amorphous InGaZnO4 (cooled at 270 K/ps), In atom (bonded to 5 O at 2.09 to 2.23 Å), defect-free, quenched sample 3 by LAK on r2SCAN geometries (remark: such values missed their lab check, which had only other elements; a learned potential made the glass) => quadrupole coupling C_Q of ¹¹⁵In 233 MHz